Calculated properties

CO on the (0001) face of low-quartz SiO$_{2}$ bearing 9.7 geminal silanol groups per nm², coverage 0.70 per nm², intact by ωB97M-V//r²SCAN+rVV10 (remark: the same calculation in r2SCAN+rVV10 missed its lab check) -> adsorption energy (negative if bound) -0.17 eV
SiC [P6$_{3}$mc, hexagonal], Si PKA, 4H polytype, on one of the polytype's inequivalent sites, bonded to 4 C, 192-atom cell at 0 K, kicked along [0 1 -1 0.21], 68° from pointing at a bonded neighbour, on a line that passes 1.7 Å from the Si atom 2.6 Å ahead by r²SCAN molecular dynamics -> greatest kinetic energy of any other atom (after a recoil of 11.9 eV) 3.1 eV, greatest kinetic energy of any other atom (after a recoil of 14.3 eV) 4.0 eV, greatest kinetic energy of any other atom (after a recoil of 17.2 eV) 5.2 eV, greatest kinetic energy of any other atom (after a recoil of 20.6 eV) 7.1 eV, greatest kinetic energy of any other atom (after a recoil of 22.6 eV) 8.6 eV, greatest kinetic energy of any other atom (after a recoil of 24.8 eV) 1.7 eV
gas-phase reaction CaH2 → CaH + H by a collision-limit estimate on CCSD(T)//PBE0-D3(BJ) (remark: not checked against measurements) -> log10 of an upper bound on the high-pressure rate constant in s⁻¹ (200 °C) -12.4, log10 of an upper bound on the high-pressure rate constant in s⁻¹ (300 °C) -7.6, log10 of an upper bound on the high-pressure rate constant in s⁻¹ (400 °C) -4.1
bare Ru(0001), surface Ru atom (bonded to 9 Ru, and to C of the adsorbate; level with the adsorbate-free surface's top heavy atom; one of 3 alike) beside the adsorbed product of the step Pt(MeCp)Me3 → C9H15Pt* + H* (Pt(MeCp)Me3 dissociates at a C-H bond of the ring's methyl), coverage 0.99 per nm² by r²SCAN+rVV10 (remark: the product may have lower forms) -> shortest bond length Ru-Ru 2.56 Å, longest bond length Ru-Ru 2.76 Å, bond length Ru-C (to the adsorbate) 2.24 Å
Cl_O in amorphous In-Ga-Zn-O (In:Ga:Zn = 3:1:1), at an O site originally bonded to Ga at 1.83 Å, In at 2.07 Å, In at 2.20 Å, Fermi level at the conduction band minimum, against ½Cl2 and ½O2 by HSE06 (relaxed in HSE06) (remark: a learned potential made the glass; not checked against measurements; one site in one model; includes a lasting rearrangement of the glass) -> formation energy (charge -1) 3.44 eV
HfO$_{2}$(001) (monoclinic, fluorinated, bridging F: 7.6 nm⁻²), surface F atom (bonded to 2 Hf; 0.6 Å below the surface's top heavy atom; one of 4 alike) by HSE06 ΔSCF on r²SCAN+rVV10 geometries (remark: its lab check passed, but had no case like this; one of several forms of this termination; the surface is metastable, as it has a lower form) -> core-level F 1s binding energy (from the vacuum level, calibrated to one measured line) 691.43 eV
the aqueous cleavage of the As-O bond of As(OH)2-OAs(OH)2 (a cluster model of the native oxide of a III-V compound of As) by water, 3 further explicit waters, in pure water, associative path by PBE0-D3(BJ)/SMD//B3LYP-D4 (remark: this method missed its lab check; in ωB97M-V/SMD it lies below a neighboring minimum, so is no barrier from that side) -> Gibbs energy of the first transition state relative to the separated reactants (As-O forms, 25 °C) 76.4 kJ/mol
InGaZnO$_{4}$ (amorphous, low density, 5.53 g/cm³), O atom (bonded to 1 In, 1 Ga and 2 Zn; to 1 In, 1 Ga and 1 Zn without the defect; 2.24 Å from the defect) at an O vacancy holding one H (charge +1; as H on metal; the missing O was bonded to 1 Ga and 2 Zn; nearest metals Ga at 1.7 Å, Zn at 1.8 Å, Zn at 2.4 Å, Zn at 3.3 Å and Zn at 3.4 Å) by DFT-r2SCAN (remark: such values missed their lab check; a learned potential made the glass) -> quadrupole coupling C_Q of ¹⁷O -2.34 MHz, field-gradient asymmetry η 0.54
amorphous Si$_{2}$N$_{2}$O with NH$_{2}$, OH and NH surface densities of 1.7, 3.4 and 3.4 nm⁻², respectively, etch step (*NH)2(*O)Si(OH) + H2O(g) → (*NH)(*O)Si(OH)2 + *NH2 (H2O breaking the Si-N back bond), at the Si that starts bonded to O at 1.62, O at 1.66, N at 1.70 and N at 1.73 Å, whose 1.73 Å bond breaks, 1.18 nm² cell by r²SCAN+rVV10 (remark: its edge-sharing tetrahedra may be unusually reactive; one patch of a glass that a learned potential made; one site of one small amorphous model; the surface is metastable, as it has a lower form) -> length of the new Si-O bond in the product 1.63 Å, length of the new N-H bond in the product 1.01 Å
single copper adatom on Mo(110) whose surface layer is a quarter Co by transition-state theory on PBEsol (remark: not checked against measurements; the added element's arrangement is assumed) -> rate per path of hopping in the easiest direction (25 °C) 740 s⁻¹, rate per path of hopping in the easiest direction (100 °C) 62000 s⁻¹, rate per path of hopping in the easiest direction (250 °C) 9.7e+06 s⁻¹, rate per path of hopping in the easiest direction (400 °C) 1.6e+08 s⁻¹
disordered RuO$_{2}$ layer on Ru(0001), with 3.8 OH per nm² (a model of ruthenium's native oxide), reaction O-H* + Ru(tmm)(CO)3 → O-Ru(CO)3(tmm·H)* (Ru(tmm)(CO)3 = tricarbonyl(trimethylenemethane)ruthenium) at a full inhibitor layer of butanethiol (bound by BuSH + OH* → C4H9S* + H2O; 3.8 per nm²), less one molecule per cell,, 1.57 nm² cell by rev-vdW-DF2//r²SCAN+rVV10 (remark: not checked against measurements; a higher saddle may lie on the way; an unconfirmed saddle; its electronic state is in doubt; one patch of a glass that a learned potential made; the reference layer relaxed to a lower form) -> transition-state energy (relative to the separated reactants) 1.38 eV, activation barrier (from the adsorbed state) 1.88 eV, shift of the transition-state energy by the inhibitor (inhibited less uninhibited surface, each at its best site) 1.28 eV
isolated system of one neutral titanium atom and one neutral ruthenium atom, lowest electronic state found, head-on collision, by centre-of-mass energy by scalar-relativistic MP2 (remark: not checked against measurements; less sure, as one determinant describes the pair poorly; far from CCSD(T), as second order isn't enough) -> distance of closest approach (at 1 eV) 1.406 Å, distance of closest approach (at 3 eV) 1.380 Å, distance of closest approach (at 10 eV) 1.310 Å
SiMe3(NMe2) adsorbed on Si(100)-(2×1), with one H on each dimer atom, coverage 0.85 per nm², intact by CCSD(T)-corrected RPA+rSE//r²SCAN+rVV10 (remark: not checked against measurements) -> adsorption energy (negative if bound) -0.42 eV
cleavage of the Ge–Si bond by HF in water for the GeH(SiH$_{3}$)$_{2}$-SiH$_{3}$ cluster model of SiGe, 3 further explicit waters, etchant at 1 mol/L, direct path with no adduct by ωB97M-V/SMD//B3LYP-D4 (remark: this method missed its lab check) -> Gibbs energy of the reactant complex relative to the separated reactants (25 °C) 32.5 kJ/mol, Gibbs energy of the transition state relative to the separated reactants (Ge-F forms, Ge-Si breaks and 4 H transfers, 25 °C) 187.2 kJ/mol, Gibbs energy of the product complex relative to the separated reactants (25 °C) 22.7 kJ/mol
gaseous PdCpF, name: (cyclopentadienyl)fluoropalladium by ωB97X-D3(BJ) (remark: a ground state's spin is unsure) -> Hirshfeld charge on the Pd atom 0.70 e, Hirshfeld charge on the cyclopentadienyl ligand -0.20 e, Hirshfeld charge on the F atom -0.49 e, Hirshfeld spin population on the Pd atom 1.18, Hirshfeld spin population on the cyclopentadienyl ligand 0.67, Hirshfeld spin population on the F atom 0.14
SiO2 on Si(001) (model 3), O atom (bonded to 3 Si at 1.75 to 1.82 Å; 2.1 Å from the defect's centre; 2.1 Å into the Si from the interface) at a regular Si-Si bond with added H (charge +1; 1.1 Å into the Si from the interface) in a stack by HSE06 ΔSCF (remark: atoms' shifts narrowly missed their lab check; one small model of the interface; the named bond stays whole, and another breaks; includes this model's interface dipole) -> core-level O 1s binding-energy shift (relative to the mean line inside the amorphous SiO2 without the defect) 0.58 eV
gas-phase ligand exchange between AlF$_{3}$ and SiH$_{2}$Cl$_{2}$ to form AlClF$_{2}$ and SiH$_{2}$ClF by ωB97X-D3(BJ) -> Al-Cl distance (new bond in the first product) 2.06 Å, Al-Cl Mayer bond order (new bond in the first product) 1.27, Hirshfeld charge on the Al in the first product 0.75 e, Si-F distance (new bond in the second product) 1.59 Å, Si-F Mayer bond order (new bond in the second product) 1.11, Hirshfeld charge on the Si in the second product 0.44 e
a-SiN:H with 20 at.% H (Si$_{44}$N$_{62}$H$_{26}$ model), reaction Si-H + NH3 → Si-NH2 + H2 of one molecule with one Si-H bond, at one 1.48 Å bond picked for a low transition state, with the attacked Si bonded to H at 1.48, N at 1.72, N at 1.73 and N at 1.75 Å, and the leaving H to 1 Si by r²SCAN+rVV10 (remark: this method missed its lab check on reaction energies; the glass is a bond-switching model) -> reaction energy (from the free gas and the empty glass, with the by-product removed to the gas, negative if favourable) -0.77 eV
macedonite (TiPbO$_{3}$), Si at the Pb position (Si$_{\mathrm{Pb}}$) by DD-RSH-CAM -> highest stable charge 2 e
polar o-Hf$_{0.5}$Zr$_{0.5}$O$_{2}$ co-doped with cation-site V (12.5%) and anion-site N (6.25%), stress-free, one quasi-random Hf14Zr14V4O60N4 cell, uniform polarization reversal with oxygen crossing the cation planes, through Pbcm by r²SCAN+rVV10 (remark: not checked against measurements) -> switching barrier 179.9 meV per formula unit, energy of the reversed state relative to the start, with the dopants left in place 86.5 meV per formula unit, spontaneous polarization (half the charge switched along c) 79.8 μC/cm²
AlN [P6$_{3}$mc, hexagonal], wurtzite structure, under a constant hydrostatic pressure of 8 GPa, in tension along [0001], other stresses relaxed, stress and strain counted from the hydrostatic state by DFT-r2SCAN -> strain enthalpy (at 15% tensile strain) 251.2 meV/atom, strain enthalpy (at 17.5% tensile strain) 329.5 meV/atom, strain enthalpy (at 20% tensile strain) 408.7 meV/atom, strain enthalpy (at 22.5% tensile strain) 482.9 meV/atom
aqueous acid attack by H$_{3}$O⁺ on cluster-modeled GeO$_{2}$ (Ge(OH)$_{3}$-OGeH$_{3}$) with hydrolytic Ge-O bond rupture, 3 further explicit waters, etchant at 1 mol/L, associative path by ωB97M-V/SMD//B3LYP-D4 (remark: this method missed its lab check; probably too high, as the hydronium must stay beside the bond) -> gas-phase electronic part of the Gibbs energy barrier at 25 °C -20.7 kJ/mol, continuum solvation part of the Gibbs energy barrier at 25 °C 0.4 kJ/mol, zero-point part of the Gibbs energy barrier at 25 °C 9.6 kJ/mol, thermal enthalpy part of the Gibbs energy barrier at 25 °C -7.4 kJ/mol, entropic (-TΔS) part of the Gibbs energy barrier at 25 °C 72.1 kJ/mol
amorphous Al$_{2}$O$_{3}$ on an amorphous InGaZnO$_{4}$ substrate, O atom (bonded to 3 Al at 1.77 to 1.80 Å; 2.7 Å from the defect's centre; 1.5 Å into the amorphous Al2O3 from the interface) at an O vacancy with added N (charge +1; 0.1 Å into the amorphous InGaZnO4 from the interface) in a stack by DFT-HSE06 (remark: one small model of the interface; includes a wider rearrangement of the stack) -> intrinsic-atomic-orbital (IAO) charge of O (ground state) -0.90 e
β-Si3N4(0001) with 6.0 OH and 6.0 NH per nm², 3-hexyne adsorbed, 1.50 nm² cell by HSE06-D3(BJ)//r²SCAN+rVV10 (remark: not checked against measurements; the slab has a lower form) -> molecular adsorption energy (negative if bound) -0.67 eV
Ba-alloyed SrTiO$_{3}$ perovskite with 1 Ba on the Sr sublattice per 8 formula units, stress-free, space group R3m, pseudocubic axes a ≤ b ≤ c by PBEsol on r²SCAN+rVV10 geometries (remark: not checked against measurements) -> mean Born effective charge of Ti along a 7.08 e, mean Born effective charge of Ti along b 7.08 e, mean Born effective charge of Ti along c 7.08 e, mean Born effective charge of O along a -3.22 e, mean Born effective charge of O along b -3.22 e, mean Born effective charge of O along c -3.22 e
Rh (111), bare, reaction BuSH → SBu* + H* (by S-H scission; BuSH = butanethiol), 0.99 nm² cell, gas at 10 Pa by transition-state theory on rev-vdW-DF2//r²SCAN+rVV10 (remark: this method missed its lab check on sticking probabilities; its electronic state is in doubt; r2SCAN+rVV10's magnetism here may be an artefact) -> log10 of the net rate per site in s⁻¹, ignoring competing reactions (150 °C) 4.4, log10 of the net rate per site in s⁻¹, ignoring competing reactions (250 °C) 4.4, log10 of the net rate per site in s⁻¹, ignoring competing reactions (350 °C) 4.3, log10 of the net rate per site in s⁻¹, ignoring competing reactions (450 °C) 4.3
isolated system of one neutral boron atom and one neutral manganese atom, lowest electronic state found, classical scattering by the repulsive part of the potential, by centre-of-mass energy by scalar-relativistic CCSD(T) (remark: not checked against measurements; less sure, as one determinant describes the pair poorly) -> momentum-transfer cross section (at 100 eV) 1.78 Å², momentum-transfer cross section (at 300 eV) 0.997 Å², momentum-transfer cross section (at 1000 eV) 0.429 Å², momentum-transfer cross section (at 3000 eV) 0.171 Å²
HgCsBr$_{3}$ [Pm-3m, cubic], r2SCAN structure by PBEsol + Boltzmann transport with a constant mean free path (remark: the same calculation in r2SCAN missed its lab check; without dispersion, so weakly bound layers or chains may lie too far apart; the mean Hall coefficient's sign depends on the scattering that is assumed) -> ordinary weak-field Hall coefficient at 295 K (negative if electron-like) 38.1 ×10⁻¹⁰ m³/C
Ga–P bond cleavage in GaCl$_{2}$(H$_{2}$O)-PH$_{2}$ (a cluster model of GaP) by OH⁻ in aqueous solution, 3 further explicit waters, etchant at 1 mol/L, hydrolysis by r²SCAN-D4/SMD//B3LYP-D4 (remark: this method missed its lab check; includes the metal's uptake of water; the metal may hold too few waters) -> Gibbs energy of the reactant complex relative to the separated reactants (25 °C) -64.8 kJ/mol, Gibbs energy of the transition state relative to the separated reactants (Ga-O forms, Ga-P breaks and H transfer, 25 °C) 38.2 kJ/mol, Gibbs energy of the product complex relative to the separated reactants (25 °C) -68.5 kJ/mol
gas-phase reaction GeCl3(OEt) → GeCl3 + OEt by PBE0-D3(BJ) -> Ge-O distance to the leaving ligand in the reactant 1.736 Å, total Wiberg-Mayer bond order to the leaving ligand 0.81, relaxed force constant of the bond that breaks 432 N/m, Bader charge on the leaving ligand in the reactant -0.57 e, electronic dissociation energy to unrelaxed fragments 362 kJ/mol
single copper adatom on W(110) whose surface layer is a quarter Co by transition-state theory on r²SCAN+rVV10 with PBEsol's prefactor (remark: not checked against measurements; the added element's arrangement is assumed) -> rate per path of hopping in the easiest direction (25 °C) 26000 s⁻¹, rate per path of hopping in the easiest direction (100 °C) 1e+06 s⁻¹, rate per path of hopping in the easiest direction (250 °C) 7e+07 s⁻¹, rate per path of hopping in the easiest direction (400 °C) 7.3e+08 s⁻¹
amorphous Al2O3 with 7.2 OH per nm², reaction AlMe3 → AlMe2* + Me* (AlMe3 = trimethylaluminium) at a full inhibitor layer of acetic acid (bound by AcOH + OH* → C2H3O2* + H2O; 5.4 per nm²), less one molecule per cell,, 1.11 nm² cell, gas at 10 Pa by transition-state theory on HSE06-D3(BJ)//r²SCAN+rVV10 (remark: not checked against measurements; from a constrained structure, not a true saddle; one patch of a glass that a learned potential made; the reference layer relaxed to a lower form; the slab has a lower form; with estimated vibrations) -> log10 of the rate constant of the reaction from the adsorbed state in s⁻¹ (250 °C) -10.8